According to HSE06 on r2SCAN geometries, a Ga atom (neighbours O at 1.88, 1.89, 1.95, 1.98 and 2.04 Å; nearest metal Ga at 2.84 Å; 3.56 Å from the defect) at an O vacancy (charge +1; the missing O was bonded to 3 Ga; nearest metals Ga at 1.8 Å, Ga at 1.8 Å, Ga at 1.9 Å, Ga at 3.4 Å and Ga at 3.5 Å) in amorphous-phase Ga2O3 (remark: not checked against measurements; a learned potential made the glass; this method's Ga and In couplings were 30 to 70% too small in two measured radicals; the isotropic part lacks core polarization; this form is never the stable one in HSE06) has a ⁶⁹Ga isotropic HFC constant of 30.9 MHz, a ⁶⁹Ga hyperfine tensor eigenvalue closest to zero of 28.8 MHz, an intermediate-magnitude principal value of the ⁶⁹Ga hyperfine tensor of 29.1 MHz and a largest-magnitude principal value of the ⁶⁹Ga hyperfine tensor of 34.7 MHz.
At the HSE06 on r2SCAN geometries level, a Ga atom (neighbours O at 1.83, 1.85, 1.86 and 1.88 Å; nearest metal Zn at 2.83 Å; 2.54 Å from the defect) at interstitial H (charge 0; as H on metal; nearest metals Zn at 1.8 Å, Ga at 2.5 Å, Ga at 2.6 Å, Ga at 2.8 Å and Zn at 2.9 Å) in amorphous-phase InGaZnO4 (remark: a learned potential made the glass; the structure isn't a minimum in HSE06; this method's Ga and In couplings were 30 to 70% too small in two measured radicals; the isotropic part lacks core polarization; this form is never the stable one in HSE06) shows a ⁶⁹Ga isotropic HFC constant of -34.3 MHz, a ⁶⁹Ga hyperfine tensor eigenvalue closest to zero of -33.5 MHz, an intermediate-magnitude principal value of the ⁶⁹Ga hyperfine tensor of -34.1 MHz and a largest-magnitude principal value of the ⁶⁹Ga hyperfine tensor of -35.4 MHz.
According to LAK on r2SCAN geometries, a Ga atom (neighbours O at 1.82, 1.83 and 1.84 Å; nearest metal Ga at 2.80 Å; 1.68 Å from the defect) at an O vacancy holding one H (charge 0; as H on metal; the missing O was bonded to 2 Ga and 1 Zn; nearest metals Ga at 1.7 Å, Ga at 1.8 Å, Zn at 2.4 Å, Ga at 2.9 Å and Ga at 3.1 Å) in non-crystalline Ga-Zn oxide of metal composition Ga:Zn = 5:1 (remark: not checked against measurements; a learned potential made the glass; the isotropic part lacks core polarization; this form is never the stable one in HSE06) has a ⁶⁹Ga isotropic HFC constant of 493 MHz, a ⁶⁹Ga hyperfine tensor eigenvalue closest to zero of 436 MHz, an intermediate-magnitude principal value of the ⁶⁹Ga hyperfine tensor of 441 MHz and a largest-magnitude principal value of the ⁶⁹Ga hyperfine tensor of 602 MHz.
According to HSE06 on r2SCAN geometries, a Ga atom (neighbours O at 1.84, 1.85 and 1.85 Å; nearest metal Zn at 3.13 Å; 1.65 Å from the defect) with the most spin in its sphere at an O vacancy (charge +1; the missing O was bonded to 2 Ga and 1 Zn; nearest metals Ga at 1.6 Å, Ga at 1.9 Å, Zn at 2.2 Å, Zn at 3.0 Å and Zn at 3.4 Å) in non-crystalline Ga-Zn oxide of metal composition Ga:Zn = 1:5 (remark: not checked against measurements; a learned potential made the glass; the structure isn't a minimum in HSE06; this method's Ga and In couplings were 30 to 70% too small in two measured radicals; the isotropic part lacks core polarization; this form is never the stable one in HSE06) has a ⁶⁹Ga isotropic HFC constant of 1094 MHz, a ⁶⁹Ga hyperfine tensor eigenvalue closest to zero of 1029 MHz, an intermediate-magnitude principal value of the ⁶⁹Ga hyperfine tensor of 1033 MHz and a largest-magnitude principal value of the ⁶⁹Ga hyperfine tensor of 1219 MHz.
At the LAK on r2SCAN geometries level, a Ga atom (neighbours O at 1.82, 1.82 and 1.87 Å; nearest metal Zn at 2.71 Å; 1.87 Å from the defect) at an O vacancy (charge +1; the missing O was bonded to 2 Ga and 1 Zn; nearest metals Ga at 1.9 Å, Zn at 2.2 Å, Ga at 2.9 Å, Ga at 3.0 Å and Ga at 3.6 Å) in amorphous Ga-Zn oxide (Ga:Zn = 1:1) (remark: not checked against measurements; a learned potential made the glass; the isotropic part lacks core polarization; this form is never the stable one in HSE06) shows a ⁶⁹Ga isotropic HFC constant of 721 MHz, a ⁶⁹Ga hyperfine tensor eigenvalue closest to zero of 665 MHz, an intermediate-magnitude principal value of the ⁶⁹Ga hyperfine tensor of 666 MHz and a largest-magnitude principal value of the ⁶⁹Ga hyperfine tensor of 832 MHz.
At the r2SCAN meta-GGA level, a Ga atom (neighbours O at 1.85, 1.88 and 1.91 Å; H at 1.57 Å; nearest metal In at 3.18 Å; 1.56 Å from the defect) at an O vacancy holding one H (charge 0; as H on metal; the missing O was bonded to 1 In and 2 Ga; nearest metals Ga at 1.9 Å, In at 2.1 Å, Ga at 2.1 Å, Ga at 3.1 Å and Ga at 3.6 Å) in non-crystalline In-Ga oxide of metal composition In:Ga = 1:5 (remark: not checked against measurements; a learned potential made the glass; this method's Ga and In couplings were 30 to 70% too small in two measured radicals; the isotropic part lacks core polarization; this form is never the stable one in HSE06) shows a ⁶⁹Ga isotropic HFC constant of 230 MHz, a ⁶⁹Ga hyperfine tensor eigenvalue closest to zero of 216 MHz, an intermediate-magnitude principal value of the ⁶⁹Ga hyperfine tensor of 216 MHz and a largest-magnitude principal value of the ⁶⁹Ga hyperfine tensor of 258 MHz.
According to HSE06 on r2SCAN geometries, a Ga atom (neighbours O at 1.79, 1.82, 1.86 and 1.88 Å; nearest metal Ga at 3.10 Å; 4.55 Å from the defect) at an O vacancy (charge +1; the missing O was bonded to 2 Ga and 2 Zn; nearest metals Ga at 1.8 Å, Zn at 2.1 Å, Ga at 2.4 Å, Zn at 2.5 Å and Ga at 3.4 Å) in non-crystalline Ga-Zn oxide of metal composition Ga:Zn = 2:1 (remark: not checked against measurements; a learned potential made the glass; this method's Ga and In couplings were 30 to 70% too small in two measured radicals; the isotropic part lacks core polarization; this form is never the stable one in HSE06) has a ⁶⁹Ga isotropic HFC constant of 58.0 MHz, a ⁶⁹Ga hyperfine tensor eigenvalue closest to zero of 55.1 MHz, an intermediate-magnitude principal value of the ⁶⁹Ga hyperfine tensor of 55.4 MHz and a largest-magnitude principal value of the ⁶⁹Ga hyperfine tensor of 63.6 MHz.
According to r2SCAN meta-GGA, a Ga atom (neighbours O at 1.90, 1.91, 1.92, 1.95 and 2.12 Å; nearest metal In at 3.16 Å; 4.94 Å from the defect) at an O vacancy (charge +1; the missing O was bonded to 1 In, 1 Ga and 1 Zn; nearest metals Ga at 1.7 Å, Zn at 1.9 Å, In at 2.1 Å, In at 3.2 Å and Ga at 3.3 Å) in amorphous InGaZnO_x (In/Ga/Zn molar ratio 4/2/3) (remark: not checked against measurements; a learned potential made the glass; this method's Ga and In couplings were 30 to 70% too small in two measured radicals; the isotropic part lacks core polarization; this form is never the stable one in HSE06) has a ⁶⁹Ga isotropic HFC constant of 45.8 MHz, a ⁶⁹Ga hyperfine tensor eigenvalue closest to zero of 44.2 MHz, an intermediate-magnitude principal value of the ⁶⁹Ga hyperfine tensor of 44.6 MHz and a largest-magnitude principal value of the ⁶⁹Ga hyperfine tensor of 48.8 MHz.
At the r2SCAN meta-GGA level, a Ga atom (neighbours O at 1.92, 1.96, 1.98, 2.00, 2.00 and 2.05 Å; nearest metal Ga at 2.86 Å; 4.53 Å from the defect) at an O vacancy (charge +1; the missing O was bonded to 2 In and 1 Ga; nearest metals Ga at 1.9 Å, In at 2.1 Å, In at 2.7 Å, Ga at 3.5 Å and Ga at 3.5 Å) in non-crystalline In-Ga oxide of metal composition In:Ga = 1:2 (remark: not checked against measurements; a learned potential made the glass; this method's Ga and In couplings were 30 to 70% too small in two measured radicals; the isotropic part lacks core polarization; this form is never the stable one in HSE06) shows a ⁶⁹Ga isotropic HFC constant of 29.8 MHz, a ⁶⁹Ga hyperfine tensor eigenvalue closest to zero of 28.9 MHz, an intermediate-magnitude principal value of the ⁶⁹Ga hyperfine tensor of 29.0 MHz and a largest-magnitude principal value of the ⁶⁹Ga hyperfine tensor of 31.6 MHz.
According to HSE06 on r2SCAN geometries, a Ga atom (neighbours O at 1.82, 1.82, 1.86 and 1.88 Å; nearest metal Ga at 2.99 Å; 4.59 Å from the defect) at an O vacancy (charge +1; the missing O was bonded to 1 In, 1 Ga and 1 Zn; nearest metals Ga at 1.6 Å, In at 2.0 Å, Zn at 2.4 Å, Zn at 3.2 Å and Zn at 3.3 Å) in amorphous InGaZnO_x (In/Ga/Zn molar ratio 1/1/2) (remark: not checked against measurements; a learned potential made the glass; this method's Ga and In couplings were 30 to 70% too small in two measured radicals; the isotropic part lacks core polarization; this form is never the stable one in HSE06) has a ⁶⁹Ga isotropic HFC constant of 24.2 MHz, a ⁶⁹Ga hyperfine tensor eigenvalue closest to zero of 22.9 MHz, an intermediate-magnitude principal value of the ⁶⁹Ga hyperfine tensor of 23.6 MHz and a largest-magnitude principal value of the ⁶⁹Ga hyperfine tensor of 26.2 MHz.
According to r2SCAN meta-GGA, a Ga atom (neighbours O at 1.84, 1.85 and 1.89 Å; nearest metal Zn at 2.61 Å; 1.78 Å from the defect) with the most spin in its sphere at an O vacancy (charge +1; the missing O was bonded to 1 Ga and 2 Zn; nearest metals Zn at 1.6 Å, Ga at 1.8 Å, Zn at 2.4 Å, Ga at 3.2 Å and Zn at 3.4 Å) in non-crystalline Ga-Zn oxide of metal composition Ga:Zn = 1:2 (remark: not checked against measurements; a learned potential made the glass; this method's Ga and In couplings were 30 to 70% too small in two measured radicals; the isotropic part lacks core polarization; this form is never the stable one in HSE06) has a ⁶⁹Ga isotropic HFC constant of 1314 MHz, a ⁶⁹Ga hyperfine tensor eigenvalue closest to zero of 1250 MHz, an intermediate-magnitude principal value of the ⁶⁹Ga hyperfine tensor of 1255 MHz and a largest-magnitude principal value of the ⁶⁹Ga hyperfine tensor of 1438 MHz.
At the r2SCAN meta-GGA level, a Ga atom (neighbours O at 1.83, 1.83, 1.84, 1.96 and 2.25 Å; nearest metal In at 2.95 Å; 3.95 Å from the defect) at interstitial H (charge 0; as H on metal; nearest metals In at 1.9 Å, Ga at 2.3 Å, In at 2.5 Å, Ga at 2.9 Å and In at 3.1 Å) in amorphous In-Ga oxide (In:Ga = 1:1) (remark: a learned potential made the glass; the structure isn't a minimum in HSE06; this method's Ga and In couplings were 30 to 70% too small in two measured radicals; the isotropic part lacks core polarization; this form is never the stable one in HSE06) shows a ⁶⁹Ga isotropic HFC constant of -29.5 MHz, a ⁶⁹Ga hyperfine tensor eigenvalue closest to zero of -24.3 MHz, an intermediate-magnitude principal value of the ⁶⁹Ga hyperfine tensor of -31.5 MHz and a largest-magnitude principal value of the ⁶⁹Ga hyperfine tensor of -32.6 MHz.
According to LAK on r2SCAN geometries, a Ga atom (neighbours O at 1.79, 1.83 and 1.89 Å; H at 1.65 Å; nearest metal Ga at 3.17 Å; 1.65 Å from the defect) at an O vacancy holding one H (charge 0; as H on metal; the missing O was bonded to 2 Ga and 1 Zn; nearest metals Ga at 1.7 Å, Ga at 2.0 Å, Zn at 2.2 Å, Ga at 3.3 Å and Ga at 3.3 Å) in amorphous InGaZnO_x (In/Ga/Zn molar ratio 1/4/1) (remark: not checked against measurements; a learned potential made the glass; it may ionize in a larger cell; the isotropic part lacks core polarization; this form is never the stable one in HSE06) has a ⁶⁹Ga isotropic HFC constant of 705 MHz, a ⁶⁹Ga hyperfine tensor eigenvalue closest to zero of 668 MHz, an intermediate-magnitude principal value of the ⁶⁹Ga hyperfine tensor of 671 MHz and a largest-magnitude principal value of the ⁶⁹Ga hyperfine tensor of 777 MHz.
At the LAK on r2SCAN geometries level, a Ga atom (neighbours O at 1.81, 1.81 and 1.84 Å; nearest metal In at 3.01 Å; 1.91 Å from the defect) with the most spin in its sphere at an O vacancy (charge +1; the missing O was bonded to 2 In and 2 Ga; nearest metals Ga at 1.9 Å, In at 2.0 Å, In at 2.6 Å, Ga at 2.7 Å and Zn at 3.0 Å) in amorphous InGaZnO_x (In/Ga/Zn molar ratio 2/3/1) (remark: not checked against measurements; a learned potential made the glass; the isotropic part lacks core polarization; this form is never the stable one in HSE06) shows a ⁶⁹Ga isotropic HFC constant of 1175 MHz, a ⁶⁹Ga hyperfine tensor eigenvalue closest to zero of 1110 MHz, an intermediate-magnitude principal value of the ⁶⁹Ga hyperfine tensor of 1113 MHz and a largest-magnitude principal value of the ⁶⁹Ga hyperfine tensor of 1300 MHz.
At the HSE06 on r2SCAN geometries level, a Ga atom (neighbours O at 1.86, 1.87 and 1.93 Å; nearest metal Zn at 3.03 Å; 1.75 Å from the defect) with the most spin in its sphere at an O vacancy (charge +1; the missing O was bonded to 2 Ga and 1 Zn; nearest metals Ga at 1.7 Å, Zn at 2.6 Å, Zn at 3.1 Å, Ga at 3.2 Å and Zn at 3.5 Å) in amorphous InGaZnO_x (In/Ga/Zn molar ratio 1/3/6) (remark: not checked against measurements; a learned potential made the glass; this method's Ga and In couplings were 30 to 70% too small in two measured radicals; the isotropic part lacks core polarization; this form is never the stable one in HSE06) shows a ⁶⁹Ga isotropic HFC constant of 3423 MHz, a ⁶⁹Ga hyperfine tensor eigenvalue closest to zero of 3344 MHz, an intermediate-magnitude principal value of the ⁶⁹Ga hyperfine tensor of 3345 MHz and a largest-magnitude principal value of the ⁶⁹Ga hyperfine tensor of 3582 MHz.
According to HSE06 on r2SCAN geometries, a Ga atom (neighbours O at 1.87, 1.88, 1.90 and 2.02 Å; nearest metal Zn at 2.83 Å; 1.85 Å from the defect) at an O vacancy holding one H (charge 0; as H on metal; the missing O was bonded to 1 In and 2 Ga; nearest metals In at 1.7 Å, Ga at 1.8 Å, In at 2.7 Å, Ga at 2.8 Å and Ga at 3.3 Å) in amorphous In-Ga-Zn oxide (In:Ga:Zn = 1:2:1) (remark: not checked against measurements; a learned potential made the glass; it may ionize in a larger cell; this method's Ga and In couplings were 30 to 70% too small in two measured radicals; the isotropic part lacks core polarization; this form is never the stable one in HSE06) has a ⁶⁹Ga isotropic HFC constant of 885 MHz, a ⁶⁹Ga hyperfine tensor eigenvalue closest to zero of 853 MHz, an intermediate-magnitude principal value of the ⁶⁹Ga hyperfine tensor of 857 MHz and a largest-magnitude principal value of the ⁶⁹Ga hyperfine tensor of 944 MHz.
According to r2SCAN meta-GGA, a Ga atom (neighbours O at 1.81, 1.83, 1.86 and 1.94 Å; nearest metal In at 2.98 Å; 5.4 Å from the defect) at an O vacancy holding one H (charge 0; as H on metal; the missing O was bonded to 3 In; nearest metals In at 2.0 Å, In at 2.2 Å, In at 2.4 Å, Zn at 3.4 Å and Zn at 3.5 Å) in amorphous InGaZnO_x (In/Ga/Zn molar ratio 3/1/2) (remark: not checked against measurements; a learned potential made the glass; it may ionize in a larger cell; this method's Ga and In couplings were 30 to 70% too small in two measured radicals; the isotropic part lacks core polarization; this form is never the stable one in HSE06) has a ⁶⁹Ga isotropic HFC constant of 129 MHz, a ⁶⁹Ga hyperfine tensor eigenvalue closest to zero of 125 MHz, an intermediate-magnitude principal value of the ⁶⁹Ga hyperfine tensor of 126 MHz and a largest-magnitude principal value of the ⁶⁹Ga hyperfine tensor of 135 MHz.
According to HSE06 on r2SCAN geometries, a Ga atom (neighbours O at 1.87, 1.88, 1.90 and 1.91 Å; nearest metal In at 3.14 Å; 4.4 Å from the defect) at an O vacancy (charge +1; the missing O was bonded to 4 In; nearest metals In at 2.1 Å, In at 2.2 Å, In at 2.3 Å, In at 2.7 Å and Ga at 3.6 Å) in non-crystalline In-Ga oxide of metal composition In:Ga = 2:1 (remark: not checked against measurements; a learned potential made the glass; this method's Ga and In couplings were 30 to 70% too small in two measured radicals; the isotropic part lacks core polarization; this form is never the stable one in HSE06) has a ⁶⁹Ga isotropic HFC constant of 53.3 MHz, a ⁶⁹Ga hyperfine tensor eigenvalue closest to zero of 50.8 MHz, an intermediate-magnitude principal value of the ⁶⁹Ga hyperfine tensor of 51.2 MHz and a largest-magnitude principal value of the ⁶⁹Ga hyperfine tensor of 57.8 MHz.
According to LAK on r2SCAN geometries, a Ga atom (neighbours O at 1.84, 1.90, 1.99, 2.05 and 2.32 Å; H at 1.95 Å; nearest metal Zn at 2.74 Å; 1.95 Å from the defect) at interstitial H (charge 0; as H on metal; nearest metals Zn at 1.8 Å, Ga at 1.9 Å, Ga at 2.8 Å, Ga at 2.8 Å and Zn at 3.1 Å) in amorphous InGaZnO_x (In/Ga/Zn molar ratio 1/3/2) (remark: a learned potential made the glass; the isotropic part lacks core polarization; this form is never the stable one in HSE06) has a ⁶⁹Ga isotropic HFC constant of -206 MHz, a ⁶⁹Ga hyperfine tensor eigenvalue closest to zero of -186 MHz, an intermediate-magnitude principal value of the ⁶⁹Ga hyperfine tensor of -212 MHz and a largest-magnitude principal value of the ⁶⁹Ga hyperfine tensor of -218 MHz.
At the LAK on r2SCAN geometries level, a Ga atom (neighbours O at 1.85, 1.85 and 1.87 Å; nearest metal Zn at 2.89 Å; 1.87 Å from the defect) with the most spin in its sphere at an O vacancy (charge +1; the missing O was bonded to 1 In, 1 Ga and 1 Zn; nearest metals Ga at 1.9 Å, Zn at 2.1 Å, Zn at 2.6 Å, In at 3.0 Å and Ga at 3.7 Å) in amorphous InGaZnO_x (In/Ga/Zn molar ratio 2/1/2) (remark: not checked against measurements; a learned potential made the glass; the isotropic part lacks core polarization; this form is never the stable one in HSE06) shows a ⁶⁹Ga isotropic HFC constant of 1631 MHz, a ⁶⁹Ga hyperfine tensor eigenvalue closest to zero of 1557 MHz, an intermediate-magnitude principal value of the ⁶⁹Ga hyperfine tensor of 1560 MHz and a largest-magnitude principal value of the ⁶⁹Ga hyperfine tensor of 1777 MHz.